{"compound": "RuO2", "space_group": "P42/mnm", "system": "neutral C interstitial, 24-atom cell", "method": "GGA-PBEsol", "maximum host-atom displacement Δr_max [Å]": 1.276}
{"compound": "TaTiSi2", "system": "thin film exposing the (100) face, with a thickness of about 10 Å, orientation given in the ordered crystal's own axes", "method": "GGA-PBE", "E_vac − E_F [eV]": 4.1}
{"compound": "ordered GeS0.5Se0.5", "space_group": "Pmn2_1, No. 31", "method": "rev-vdW-DF2", "Hill-averaged shear modulus G_H [GPa]": 20.92, "aggregate Young's modulus Y (VRH) [GPa]": 50.81, "ν_VRH": 0.214}
{"compound": "WNb3", "space_group": "Pmmm", "system": "Ta substituting for Nb (site 1 of 3), under -0.8% of biaxial strain in the (100) plane ({110} on the underlying cubic axes), 16.7% Ta", "method": "GGA-PBE", "electronic DOS in a window of about ±0.4 eV centered on the Fermi energy [states/eV per atom]": 1.022}
{"compound": "2H-WSSe", "space_group": "P63mc", "method": "r2SCAN+D3(BJ)", "conduction-band effective mass [m₀]": 0.51}
{"compound": "Ga2AlP3 (100)", "space_group": "Imm2, No. 44", "system": "slab thickness = 5.8 Å", "method": "HSE06@PBE", "computed E_g (direct) [eV]": 1.435}
{"compound": "ordered NiGe0.5Si0.5", "space_group": "Pmc2_1, No. 26", "method": "SevenNet-0 (machine-learned potential)", "remark": "without LO-TO splitting", "highest Γ-point phonon frequency [cm-1]": 336}
{"compound": "WSiC2", "space_group": "P3m1", "method": "r²SCAN", "electronic DOS in a window of about ±0.4 eV centered on the Fermi energy [states/eV per atom]": 0.326}
{"compound": "Nb5Te4", "space_group": "I4/m", "system": "(001) surface, 7.3 Å film", "method": "GGA-PBE", "electronic DOS in a window of about ±0.2 eV centered on the Fermi energy [states/eV per atom]": 0.607}
{"compound": "Ti3Ta3Ru4Cu2 (10-10)", "space_group": "P-3m1, No. 164", "system": "slab thickness = 7.6 Å", "method": "r²SCAN", "electronic DOS in a window of about ±0.2 eV centered on the Fermi energy [states/eV per atom]": 0.772}
{"compound": "LaSO", "space_group": "Cmce, No. 64", "system": "N at the S position, x_N = 12.5%", "method": "GGA-PBEsol", "a-axis length [Å]": 13.12, "length of lattice vector b [Å]": 5.827, "lattice constant c [Å]": 5.829, "mean separation between the doped site and its nearest neighbour (NN) [Å]": 1.663, "change in cell volume per atom [%]": -1.821}
{"compound": "B2 RuSi", "method": "GGA-PBEsol", "electronic DOS in a window of about ±0.4 eV centered on the Fermi energy [states/eV per atom]": 0.148}
{"compound": "BiInI2Br4", "space_group": "P1, No. 1", "system": "2D sheet, 3 layers thick", "method": "PBE0@PBE", "conduction band minimum below the vacuum level [eV]": 4.1}
{"compound": "AlN", "system": "neutral H in an interstitial position, 48-atom supercell", "method": "GGA-PBEsol", "maximum host-atom displacement Δr_max [Å]": 0.040}
{"compound": "ordered Ga0.5Al0.5P0.5Sb0.5 (11-20)", "space_group": "R3m, No. 160", "system": "slab thickness = 8.2 Å", "method": "HSE06@PBE", "conduction band minimum below the vacuum level [eV]": 3.9}
{"compound": "ordered Cd0.5Zn0.5S0.5Se0.5 (11-20)", "space_group": "R3m, No. 160", "system": "slab thickness = 4.1 Å", "method": "PBE+D3(BJ)", "specific surface energy [J/m2]": 0.5}
{"compound": "VMoB4", "space_group": "Pmmm, No. 47", "system": "neutral missing vanadium atom, 24-atom supercell", "method": "GGA-PBEsol", "electronic DOS in a window of about ±0.4 eV centered on the Fermi energy [states/eV per atom]": 0.358}
{"compound": "PbGeO3", "space_group": "C2/m", "system": "neutral Ne interstitial, 30-atom cell", "method": "GGA-PBEsol", "maximum host-atom displacement Δr_max [Å]": 1.733}
{"compound": "ordered Ge0.5Si0.5O2 (001)", "space_group": "P2_1, No. 4", "system": "slab thickness = 21.1 Å", "method": "HSE06@PBE", "computed E_g (direct) [eV]": 4.586}
{"compound": "ordered W0.5Mo0.5SSe", "space_group": "Pm, No. 6", "system": "neutral S on the Se site (site 4 of 4), 24-atom supercell", "method": "r2SCAN+D3(BJ)", "average outward breathing displacement of the defect's nearest neighbours [Å]": -0.020, "maximum host-atom displacement Δr_max [Å]": 0.025}
{"compound": "SnGeO4", "space_group": "I-4m2", "method": "GGA-PBEsol", "remark": "doubtful", "average high-frequency dielectric constant": 4.197, "isotropically averaged refractive index n(λ → ∞)": 2.049}
{"compound": "rutile-type CrO2 (001)", "system": "slab thickness = 7.2 Å", "method": "GGA-PBE", "remark": "doubtful: the average over energy may be far from the value at the Fermi level itself, and can even change the other way", "spin polarization P close to the Fermi level [%]": 96.39}
{"compound": "HfTiS4", "space_group": "P2/m", "system": "sheet, 1 layer", "method": "r2SCAN+D3(BJ)", "cleavage energy [J/m2]": 0.4}
{"compound": "NiSi", "system": "(100) film, about 10 Å thick", "method": "GGA-PBEsol", "E_vac − E_F [eV]": 4.9}